| crystal | space group | method | remark | E$_{mix}$ (ref. Sc$_5$Ag$_4$Si and Sc$_5$Ag$_4$Sn, both P4/mmm) [meV per atom] |
|---|---|---|---|---|
| ordered Sc$_5$Ag$_4$Sn$_{0.5}$Si$_{0.5}$ | I4/mmm | r2SCAN+SOC | doubtful: it includes the strain energy of another functional's geometry | 11.64 |